Relaxed structures from a DFT study of Os on W's site at the ⟨100⟩ edge dislocation in W (Im-3m)

They can include metastable forms and reference structures, such as a clean host or a free molecule. Learned potentials proposed many of the starting structures, and made any amorphous part.

The defect in the dipole's cell (OsW587), relaxed in PBEsol with the first 382 atoms held:
588
Lattice="33.445 0 0 0.0809 31.2054 2.2307 0 0 8.9226" pbc="T T T"
W 15.821 0.064 2.232
W 12.425 0.322 2.232
W 24.232 1.835 2.231
W 20.968 1.888 2.232
W 27.504 1.912 2.231
W 30.802 2.045 2.232
W 17.658 2.068 2.232
W 0.664 2.185 2.232
W 3.999 2.333 2.232
W 14.274 2.309 2.232
W 7.396 2.539 2.232
W 10.779 2.627 2.232
W 22.636 4.068 2.231
W 25.859 4.076 2.231
W 19.402 4.161 2.232
W 29.096 4.163 2.231
W 16.137 4.323 2.232
W 32.348 4.284 2.231
W 2.171 4.414 2.232
W 12.809 4.541 2.233
W 5.481 4.56 2.232
W 8.957 4.834 2.232
W 21.084 6.326 2.231
W 24.266 6.288 2.231
W 27.449 6.329 2.231
W 17.896 6.437 2.232
W 30.641 6.422 2.231
W 0.392 6.541 2.232
W 14.69 6.59 2.232
W 3.595 6.667 2.232
W 11.393 6.681 2.233
W 6.807 6.814 2.232
W 22.718 8.534 2.231
W 25.854 8.534 2.232
W 19.59 8.608 2.232
W 28.993 8.598 2.231
W 16.487 8.743 2.232
W 32.126 8.707 2.232
W 1.792 8.837 2.232
W 13.454 8.913 2.232
W 4.85 8.987 2.232
W 7.802 9.185 2.233
W 10.563 9.183 2.232
W 21.205 10.814 2.231
W 24.3 10.77 2.231
W 27.401 10.803 2.231
W 18.135 10.932 2.232
W 30.495 10.9 2.231
W 0.12 11.032 2.232
W 15.109 11.109 2.232
W 3.159 11.185 2.232
W 12.132 11.34 2.232
W 6.156 11.366 2.233
W 9.147 11.52 2.232
W 22.769 13.034 2.231
W 25.846 13.027 2.231
W 19.71 13.134 2.232
W 28.918 13.105 2.231
W 31.969 13.237 2.232
W 16.683 13.304 2.232
W 13.679 13.516 2.232
W 21.245 15.331 2.231
W 24.306 15.262 2.231
W 27.367 15.314 2.231
W 30.408 15.446 2.232
W 18.22 15.505 2.232
W 15.21 15.702 2.232
W 22.773 17.513 2.232
W 25.827 17.508 2.231
W 28.854 17.647 2.232
W 19.751 17.691 2.232
W 16.747 17.902 2.232
W 24.283 19.686 2.232
W 27.274 19.84 2.231
W 21.297 19.866 2.232
W 18.321 20.097 2.232
W 22.867 22.024 2.232
W 25.628 22.022 2.231
W 19.975 22.294 2.232
W 16.943 22.464 2.232
W 26.622 24.393 2.232
W 22.036 24.525 2.231
W 18.74 24.617 2.232
W 24.471 26.372 2.232
W 27.949 26.646 2.232
W 20.621 26.665 2.232
W 17.293 26.883 2.232
W 22.651 28.58 2.232
W 26.033 28.667 2.232
W 19.156 28.898 2.232
W 29.43 28.874 2.232
W 15.771 29.138 2.232
W 24.314 30.817 2.231
W 21.004 30.885 2.232
W 27.634 30.936 2.232
W 17.608 31.142 2.232
W 30.98 31.095 2.232
W 14.101 0.205 4.463
W 22.601 1.844 4.462
W 25.863 1.861 4.462
W 19.317 1.969 4.462
W 29.15 1.976 4.462
W 32.454 2.115 4.462
W 15.971 2.182 4.463
W 2.324 2.257 4.463
W 5.684 2.424 4.463
W 12.457 2.529 4.462
W 9.075 2.605 4.463
W 21.022 4.102 4.462
W 24.245 4.059 4.462
W 27.475 4.113 4.462
W 17.77 4.238 4.462
W 30.719 4.221 4.462
W 0.532 4.348 4.462
W 14.488 4.428 4.463
W 3.808 4.481 4.462
W 7.179 4.674 4.463
W 10.594 4.912 4.462
W 22.674 6.297 4.462
W 25.855 6.3 4.462
W 19.489 6.374 4.462
W 29.042 6.37 4.462
W 16.29 6.512 4.463
W 32.237 6.48 4.462
W 1.988 6.603 4.462
W 5.187 6.731 4.463
W 13.061 6.655 4.463
W 8.479 6.904 4.462
W 24.284 8.525 4.462
W 21.151 8.563 4.462
W 27.423 8.559 4.462
W 30.56 8.65 4.462
W 18.032 8.67 4.462
W 0.24 8.77 4.463
W 14.951 8.826 4.463
W 3.329 8.908 4.463
W 11.968 9.009 4.462
W 6.335 9.067 4.464
W 9.197 9.36 4.463
W 22.75 10.782 4.462
W 25.85 10.777 4.462
W 28.95 10.845 4.462
W 19.666 10.865 4.462
W 16.614 11.014 4.463
W 32.033 10.962 4.462
W 1.644 11.107 4.463
W 13.614 11.212 4.463
W 4.661 11.273 4.463
W 7.637 11.475 4.463
W 10.658 11.481 4.463
W 24.307 13.019 4.462
W 21.236 13.073 4.462
W 27.384 13.057 4.462
W 18.192 13.211 4.462
W 30.446 13.166 4.462
W 0.043 13.313 4.463
W 15.179 13.408 4.463
W 12.176 13.619 4.463
W 22.773 15.28 4.462
W 25.84 15.273 4.462
W 19.729 15.409 4.462
W 28.889 15.375 4.462
W 16.715 15.603 4.463
W 24.299 17.484 4.462
W 21.254 17.587 4.462
W 27.344 17.567 4.462
W 18.251 17.799 4.463
W 22.772 19.725 4.462
W 25.793 19.731 4.462
W 28.769 19.934 4.463
W 19.815 19.994 4.463
W 16.815 20.193 4.462
W 24.233 21.846 4.462
W 27.095 22.14 4.462
W 21.462 22.197 4.463
W 18.479 22.38 4.463
W 24.951 24.303 4.463
W 28.242 24.476 4.462
W 20.368 24.551 4.462
W 17.139 24.695 4.463
W 22.834 26.295 4.463
W 26.25 26.533 4.463
W 18.942 26.778 4.462
W 24.354 28.601 4.462
W 20.972 28.678 4.463
W 27.746 28.783 4.462
W 17.459 29.025 4.463
W 22.663 30.819 4.462
W 25.969 30.86 4.463
W 19.329 31.001 4.462
W 29.31 31.017 4.463
W 15.821 0.064 6.694
W 12.425 0.322 6.694
W 24.232 1.835 6.693
W 20.968 1.888 6.693
W 27.504 1.912 6.693
W 30.802 2.045 6.693
W 17.658 2.068 6.693
W 0.664 2.185 6.693
W 3.999 2.333 6.693
W 14.274 2.309 6.694
W 7.396 2.539 6.694
W 10.779 2.627 6.694
W 22.636 4.068 6.693
W 25.859 4.076 6.693
W 19.402 4.161 6.693
W 29.096 4.163 6.693
W 16.137 4.323 6.693
W 32.348 4.284 6.693
W 2.171 4.414 6.693
W 12.809 4.541 6.694
W 5.481 4.56 6.694
W 8.957 4.834 6.694
W 21.084 6.326 6.693
W 24.266 6.288 6.693
W 27.449 6.329 6.693
W 17.896 6.437 6.693
W 30.641 6.422 6.693
W 0.392 6.541 6.693
W 14.69 6.59 6.693
W 3.595 6.667 6.693
W 11.393 6.681 6.694
W 6.807 6.814 6.693
W 22.718 8.534 6.693
W 25.854 8.534 6.693
W 19.59 8.608 6.693
W 28.993 8.598 6.693
W 16.487 8.743 6.693
W 32.126 8.707 6.693
W 1.792 8.837 6.693
W 13.454 8.913 6.693
W 4.85 8.987 6.694
W 7.802 9.185 6.694
W 10.563 9.183 6.694
W 21.205 10.814 6.693
W 24.3 10.77 6.692
W 27.401 10.803 6.693
W 18.135 10.932 6.693
W 30.495 10.9 6.693
W 0.12 11.032 6.693
W 15.109 11.109 6.693
W 3.159 11.185 6.693
W 12.132 11.34 6.693
W 6.156 11.366 6.694
W 9.147 11.52 6.694
W 22.769 13.034 6.693
W 25.846 13.027 6.693
W 19.71 13.134 6.693
W 28.918 13.105 6.693
W 31.969 13.237 6.693
W 16.683 13.304 6.693
W 13.679 13.516 6.694
W 21.245 15.331 6.693
W 24.306 15.262 6.693
W 27.367 15.314 6.692
W 30.408 15.446 6.693
W 18.22 15.505 6.693
W 15.21 15.702 6.693
W 22.773 17.513 6.693
W 25.827 17.508 6.693
W 28.854 17.647 6.693
W 19.751 17.691 6.693
W 16.747 17.902 6.693
W 24.283 19.686 6.693
W 27.274 19.84 6.693
W 21.297 19.866 6.693
W 18.321 20.097 6.693
W 22.867 22.024 6.693
W 25.628 22.022 6.692
W 19.975 22.294 6.693
W 16.943 22.464 6.693
W 26.622 24.393 6.693
W 22.036 24.525 6.692
W 18.74 24.617 6.693
W 24.471 26.372 6.693
W 27.949 26.646 6.693
W 20.621 26.665 6.693
W 17.293 26.883 6.693
W 22.651 28.58 6.693
W 26.033 28.667 6.693
W 19.156 28.898 6.693
W 29.43 28.874 6.694
W 15.771 29.138 6.694
W 24.314 30.817 6.693
W 21.004 30.885 6.693
W 27.634 30.936 6.693
W 17.608 31.142 6.693
W 30.98 31.095 6.693
W 14.101 0.205 8.925
W 22.601 1.844 8.924
W 25.863 1.861 8.924
W 19.317 1.969 8.924
W 29.15 1.976 8.924
W 32.454 2.115 8.924
W 15.971 2.182 8.924
W 2.324 2.257 8.924
W 5.684 2.424 8.925
W 12.457 2.529 8.924
W 9.075 2.605 8.925
W 21.022 4.102 8.924
W 24.245 4.059 8.924
W 27.475 4.113 8.924
W 17.77 4.238 8.924
W 30.719 4.221 8.924
W 0.532 4.348 8.924
W 14.488 4.428 8.925
W 3.808 4.481 8.924
W 7.179 4.674 8.924
W 10.594 4.912 8.924
W 22.674 6.297 8.924
W 25.855 6.3 8.924
W 19.489 6.374 8.924
W 29.042 6.37 8.923
W 16.29 6.512 8.924
W 32.237 6.48 8.924
W 1.988 6.603 8.924
W 5.187 6.731 8.925
W 13.061 6.655 8.925
W 8.479 6.904 8.924
W 24.284 8.525 8.924
W 21.151 8.563 8.924
W 27.423 8.559 8.924
W 30.56 8.65 8.924
W 18.032 8.67 8.924
W 0.24 8.77 8.924
W 14.951 8.826 8.924
W 3.329 8.908 8.924
W 11.968 9.009 8.924
W 6.335 9.067 8.925
W 9.196 9.36 8.925
W 22.75 10.782 8.924
W 25.85 10.777 8.924
W 28.95 10.845 8.924
W 19.666 10.865 8.924
W 16.614 11.014 8.925
W 32.033 10.962 8.924
W 1.644 11.107 8.925
W 13.614 11.212 8.924
W 4.661 11.273 8.925
W 7.637 11.475 8.925
W 10.658 11.481 8.925
W 24.307 13.019 8.924
W 21.236 13.073 8.924
W 27.384 13.057 8.924
W 18.192 13.211 8.924
W 30.446 13.166 8.924
W 0.043 13.313 8.925
W 15.179 13.408 8.924
W 12.176 13.619 8.925
W 22.773 15.28 8.924
W 25.84 15.273 8.924
W 19.729 15.409 8.924
W 28.889 15.375 8.924
W 16.715 15.603 8.924
W 24.299 17.484 8.923
W 21.254 17.587 8.923
W 27.344 17.567 8.923
W 18.251 17.799 8.923
W 22.772 19.725 8.923
W 25.793 19.731 8.923
W 28.769 19.934 8.923
W 19.815 19.994 8.923
W 16.815 20.193 8.923
W 24.233 21.846 8.923
W 27.095 22.14 8.923
W 21.462 22.197 8.924
W 18.479 22.38 8.923
W 24.951 24.303 8.924
W 28.242 24.476 8.923
W 20.368 24.551 8.923
W 17.139 24.695 8.923
W 22.834 26.295 8.924
W 26.25 26.533 8.923
W 18.942 26.778 8.923
W 24.354 28.601 8.923
W 20.972 28.678 8.924
W 27.746 28.783 8.923
W 17.459 29.025 8.923
W 22.663 30.819 8.923
W 25.969 30.86 8.923
W 19.329 31.001 8.923
W 29.31 31.017 8.923
W 2.45 0.112 2.232
W 5.795 0.269 2.232
W 9.115 0.389 2.233
W 1.558 13.393 2.232
W 4.577 13.56 2.233
W 7.603 13.699 2.233
W 10.657 13.695 2.232
W 33.437 15.603 2.232
W 3.022 15.76 2.232
W 6.063 15.896 2.232
W 9.124 15.944 2.232
W 12.184 15.875 2.232
W 31.873 17.815 2.232
W 1.461 17.971 2.231
W 4.513 18.105 2.234
W 13.719 18.073 2.232
W 7.583 18.182 2.233
W 10.66 18.173 2.232
W 30.272 20.022 2.232
W 33.312 20.175 2.232
W 2.939 20.309 2.235
W 15.294 20.275 2.232
W 6.029 20.419 2.245
W 9.126 20.439 2.236
W 12.223 20.393 2.233
W 28.58 22.219 2.233
W 31.64 22.369 2.232
W 1.307 22.499 2.232
W 4.433 22.61 2.225
W 13.837 22.599 2.232
W 7.579 22.674 2.225
W 10.708 22.672 2.233
W 29.835 24.54 2.232
W 33.039 24.666 2.233
W 2.792 24.782 2.236
W 15.533 24.769 2.232
W 5.981 24.862 2.247
W 9.16 24.916 2.236
W 12.344 24.88 2.233
W 31.259 26.792 2.232
W 1.083 26.922 2.232
W 4.335 27.041 2.233
W 14.026 27.045 2.232
W 7.57 27.128 2.233
W 10.793 27.137 2.232
W 32.765 29.022 2.232
W 2.628 29.161 2.232
W 5.925 29.291 2.232
W 12.461 29.319 2.232
W 9.197 29.371 2.232
W 0.783 0.035 4.463
W 4.12 0.188 4.463
W 7.46 0.344 4.463
W 10.765 0.387 4.463
W 3.068 13.475 4.463
W 6.086 13.64 4.463
W 9.13 13.722 4.463
W 31.923 15.524 4.463
W 1.507 15.684 4.463
W 4.541 15.833 4.463
W 13.7 15.798 4.463
W 7.589 15.935 4.463
W 10.656 15.928 4.463
W 30.362 17.733 4.463
W 33.387 17.894 4.462
W 2.982 18.036 4.463
W 15.238 17.996 4.462
W 12.194 18.133 4.463
W 6.046 18.155 4.463
W 9.124 18.184 4.463
W 31.787 20.101 4.462
W 1.401 20.245 4.463
W 13.762 20.343 4.463
W 4.477 20.358 4.463
W 7.582 20.424 4.463
W 10.675 20.425 4.463
W 30.104 22.298 4.463
W 33.2 22.437 4.463
W 15.396 22.537 4.463
W 2.892 22.558 4.464
W 12.269 22.643 4.463
Os 6.009 22.65 4.464
W 9.124 22.68 4.463
W 31.443 24.602 4.463
W 1.197 24.726 4.463
W 4.383 24.844 4.464
W 13.938 24.832 4.463
W 7.578 24.913 4.463
W 10.751 24.909 4.463
W 29.621 26.726 4.463
W 32.898 26.858 4.463
W 2.709 26.988 4.463
W 15.659 26.969 4.463
W 5.955 27.088 4.463
W 12.408 27.104 4.463
W 9.187 27.151 4.463
W 31.106 28.95 4.463
W 0.976 29.09 4.463
W 4.281 29.23 4.463
W 14.111 29.237 4.463
W 7.565 29.344 4.463
W 10.828 29.362 4.463
W 32.647 31.17 4.462
W 2.45 0.111 6.693
W 5.795 0.269 6.694
W 9.114 0.389 6.694
W 1.558 13.393 6.694
W 4.577 13.56 6.694
W 7.603 13.699 6.694
W 10.657 13.694 6.694
W 33.437 15.603 6.694
W 3.022 15.76 6.694
W 6.063 15.896 6.695
W 9.124 15.944 6.694
W 12.184 15.875 6.694
W 31.873 17.815 6.693
W 1.461 17.971 6.694
W 4.513 18.105 6.693
W 13.719 18.073 6.693
W 7.583 18.182 6.693
W 10.66 18.173 6.695
W 30.272 20.022 6.693
W 33.312 20.174 6.693
W 2.939 20.309 6.691
W 15.294 20.275 6.693
W 6.029 20.419 6.682
W 9.126 20.438 6.691
W 12.223 20.393 6.693
W 28.58 22.219 6.692
W 31.64 22.369 6.694
W 1.307 22.499 6.694
W 4.433 22.61 6.701
W 13.837 22.599 6.694
W 7.579 22.674 6.702
W 10.708 22.672 6.694
W 29.835 24.54 6.693
W 33.039 24.666 6.693
W 2.792 24.782 6.691
W 15.532 24.769 6.693
W 5.981 24.862 6.68
W 9.161 24.916 6.691
W 12.344 24.88 6.694
W 31.259 26.792 6.694
W 1.083 26.922 6.695
W 4.335 27.041 6.694
W 14.026 27.045 6.693
W 7.57 27.127 6.693
W 10.793 27.137 6.695
W 32.765 29.022 6.693
W 2.628 29.161 6.694
W 5.925 29.291 6.695
W 12.461 29.319 6.694
W 9.197 29.371 6.695
W 0.783 0.035 8.924
W 4.12 0.188 8.924
W 7.46 0.344 8.924
W 10.765 0.387 8.925
W 3.068 13.475 8.924
W 6.086 13.64 8.925
W 9.13 13.723 8.925
W 31.923 15.523 8.924
W 1.507 15.684 8.924
W 4.541 15.834 8.925
W 13.7 15.798 8.924
W 7.589 15.936 8.925
W 10.656 15.928 8.924
W 30.362 17.732 8.924
W 33.387 17.894 8.924
W 2.985 18.042 8.924
W 15.238 17.996 8.924
W 12.194 18.133 8.924
W 6.046 18.162 8.925
W 9.122 18.189 8.925
W 31.787 20.1 8.924
W 1.398 20.244 8.924
W 13.762 20.342 8.924
W 4.48 20.366 8.924
W 7.578 20.433 8.924
W 10.678 20.424 8.925
W 30.101 22.299 8.924
W 33.189 22.437 8.924
W 15.398 22.537 8.924
W 2.865 22.557 8.925
W 6.007 22.648 8.925
W 12.28 22.643 8.924
W 9.15 22.681 8.924
W 31.442 24.603 8.924
W 1.194 24.727 8.925
W 4.388 24.834 8.925
W 13.939 24.833 8.924
W 7.573 24.903 8.925
W 10.755 24.91 8.925
W 29.621 26.726 8.924
W 32.897 26.859 8.924
W 2.711 26.983 8.925
W 15.66 26.969 8.924
W 5.955 27.081 8.925
W 9.184 27.145 8.925
W 12.408 27.105 8.924
W 31.105 28.95 8.924
W 0.976 29.09 8.924
W 4.28 29.229 8.924
W 14.112 29.237 8.924
W 7.566 29.343 8.925
W 10.828 29.362 8.925
W 32.647 31.17 8.924

The defect in the perfect supercell (OsW251), relaxed in PBEsol with the first 46 atoms held:
252
Lattice="22.0824 0 0 11.0412 20.0759 0 0 0 8.9226" pbc="T T T"
W 11.041 2.231 0
W 11.041 6.692 0
W 6.309 8.923 0
W 9.464 8.923 0
W 12.619 8.923 0
W 15.773 8.923 0
W 20.505 11.153 0
W 23.66 11.153 0
W 22.082 13.384 0
W 22.082 17.845 0
W 11.041 0 2.231
W 11.041 4.461 2.231
W 9.464 6.692 2.231
W 12.619 6.692 2.231
W 7.887 8.923 2.231
W 11.041 8.923 2.231
W 14.196 8.923 2.231
W 18.928 11.153 2.231
W 22.082 11.153 2.231
W 25.237 11.153 2.231
W 20.505 13.384 2.231
W 23.66 13.384 2.231
W 22.082 15.615 2.231
W 11.041 2.231 4.461
W 11.041 6.692 4.461
W 6.309 8.923 4.461
W 9.464 8.923 4.461
W 12.619 8.923 4.461
W 15.773 8.923 4.461
W 20.505 11.153 4.461
W 23.66 11.153 4.461
W 22.082 13.384 4.461
W 22.082 17.845 4.461
W 11.041 0 6.692
W 11.041 4.461 6.692
W 9.464 6.692 6.692
W 12.619 6.692 6.692
W 7.887 8.923 6.692
W 11.041 8.923 6.692
W 14.196 8.923 6.692
W 18.928 11.153 6.692
W 22.082 11.153 6.692
W 25.237 11.153 6.692
W 20.505 13.384 6.692
W 23.66 13.384 6.692
W 22.082 15.615 6.692
Os 0 0 -0.001
W 3.132 0.001 -0.001
W 6.3 0 -0.001
W 9.462 0 -0.001
W 12.62 0 0.001
W 15.782 0 0
W 18.95 -0.001 0
W 1.581 2.238 0
W 4.728 2.231 0
W 7.885 2.23 0
W 14.197 2.229 0
W 3.156 4.465 0
W 6.309 4.462 0
W 9.464 4.461 0
W 12.618 4.461 0
W 15.773 4.461 0
W 18.926 4.465 0
W 22.083 4.456 0
W 4.731 6.691 0
W 7.886 6.692 0
W 14.196 6.691 0
W 17.351 6.69 0
W 20.506 6.69 0
W 23.659 6.691 0
W 18.928 8.922 0
W 22.083 8.922 0
W 25.237 8.923 0
W 7.887 11.153 0
W 11.041 11.154 0
W 14.196 11.154 0
W 17.35 11.153 0
W 26.815 11.153 0
W 9.465 13.386 0
W 12.618 13.386 0
W 15.772 13.386 0
W 18.927 13.385 0
W 25.238 13.384 0
W 28.393 13.386 0
W 11.041 15.621 -0.001
W 14.198 15.612 0
W 17.35 15.615 0
W 20.505 15.615 0
W 23.66 15.615 0
W 26.814 15.615 0
W 29.967 15.612 0
W 12.622 17.84 0
W 15.769 17.847 0
W 18.926 17.847 0
W 25.238 17.846 -0.001
W 28.395 17.846 -0.001
W 1.583 0 2.237
W 4.729 0 2.231
W 7.885 0 2.231
W 14.197 0 2.231
W 17.354 0 2.231
W 20.502 0.002 2.238
W 3.152 2.229 2.228
W 6.308 2.231 2.23
W 9.463 2.23 2.231
W 12.619 2.23 2.231
W 15.774 2.23 2.23
W 18.932 2.229 2.228
W 22.083 2.215 2.217
W 4.731 4.461 2.231
W 7.886 4.461 2.231
W 14.197 4.461 2.23
W 17.351 4.46 2.231
W 20.506 4.457 2.23
W 23.659 4.458 2.23
W 6.309 6.693 2.231
W 15.773 6.692 2.231
W 18.928 6.692 2.231
W 22.082 6.689 2.232
W 25.237 6.692 2.231
W 17.351 8.921 2.231
W 20.506 8.921 2.231
W 23.659 8.921 2.23
W 26.814 8.922 2.231
W 6.31 11.155 2.23
W 9.464 11.155 2.23
W 12.618 11.155 2.23
W 15.772 11.155 2.231
W 7.887 13.384 2.231
W 11.041 13.387 2.231
W 14.195 13.385 2.231
W 17.351 13.384 2.231
W 26.814 13.384 2.231
W 9.465 15.618 2.229
W 12.618 15.619 2.229
W 15.772 15.616 2.231
W 18.927 15.615 2.231
W 25.237 15.615 2.23
W 28.393 15.616 2.231
W 14.193 17.848 2.228
W 17.349 17.846 2.23
W 20.504 17.846 2.23
W 23.66 17.845 2.231
W 26.816 17.846 2.23
W 29.973 17.848 2.227
W 11.041 17.863 2.216
W 0 0 4.461
W 3.159 0 4.462
W 6.31 0 4.461
W 9.463 0 4.462
W 12.619 0 4.461
W 15.773 0 4.461
W 18.924 0 4.461
W 1.577 2.227 4.461
W 4.731 2.231 4.461
W 7.885 2.231 4.462
W 14.197 2.23 4.461
W 17.352 2.231 4.462
W 20.506 2.227 4.461
W 22.083 4.449 4.462
W 3.154 4.46 4.461
W 6.31 4.462 4.461
W 9.464 4.461 4.461
W 12.618 4.461 4.462
W 15.772 4.462 4.461
W 18.928 4.459 4.461
W 4.731 6.691 4.462
W 7.886 6.692 4.462
W 14.196 6.692 4.461
W 17.351 6.691 4.461
W 20.506 6.689 4.461
W 23.659 6.69 4.461
W 18.928 8.922 4.461
W 22.082 8.921 4.461
W 25.237 8.922 4.461
W 7.887 11.154 4.462
W 11.041 11.155 4.461
W 14.195 11.154 4.461
W 17.35 11.153 4.461
W 26.815 11.154 4.462
W 9.465 13.387 4.461
W 12.618 13.387 4.461
W 15.772 13.386 4.461
W 18.927 13.384 4.462
W 25.237 13.384 4.461
W 28.392 13.386 4.461
W 11.041 15.627 4.46
W 14.195 15.617 4.461
W 17.351 15.614 4.461
W 20.505 15.615 4.461
W 23.659 15.615 4.462
W 26.814 15.615 4.461
W 29.97 15.617 4.461
W 12.618 17.849 4.461
W 15.772 17.845 4.461
W 18.926 17.846 4.461
W 25.238 17.846 4.461
W 28.393 17.845 4.462
W 31.547 17.849 4.461
W 1.581 -0.001 6.684
W 4.728 0 6.691
W 7.885 0 6.692
W 14.198 0 6.692
W 17.354 0 6.692
W 20.499 0.001 6.684
W 3.151 2.229 6.695
W 6.308 2.231 6.692
W 9.463 2.231 6.692
W 12.619 2.23 6.692
W 15.774 2.231 6.692
W 18.931 2.228 6.694
W 22.084 2.214 6.706
W 4.731 4.46 6.691
W 7.886 4.461 6.692
W 14.196 4.461 6.692
W 17.351 4.46 6.691
W 20.506 4.457 6.693
W 23.659 4.458 6.693
W 6.309 6.692 6.692
W 15.773 6.692 6.692
W 18.928 6.692 6.691
W 22.083 6.689 6.691
W 25.237 6.692 6.691
W 17.351 8.921 6.692
W 20.505 8.921 6.692
W 23.659 8.921 6.692
W 26.814 8.921 6.692
W 6.31 11.155 6.692
W 9.465 11.155 6.692
W 12.618 11.155 6.692
W 15.773 11.155 6.692
W 7.887 13.384 6.692
W 11.041 13.388 6.69
W 14.195 13.385 6.691
W 17.351 13.384 6.692
W 26.814 13.384 6.692
W 9.465 15.618 6.692
W 12.618 15.619 6.692
W 15.772 15.616 6.691
W 18.927 15.615 6.692
W 25.238 15.615 6.692
W 28.392 15.616 6.691
W 14.192 17.848 6.694
W 17.349 17.846 6.692
W 20.504 17.846 6.692
W 23.66 17.846 6.692
W 26.815 17.846 6.692
W 29.972 17.848 6.694
W 11.041 17.862 6.705
W 17.355 2.23 8.922
W 20.502 2.236 8.922
W 31.543 17.839 8.921
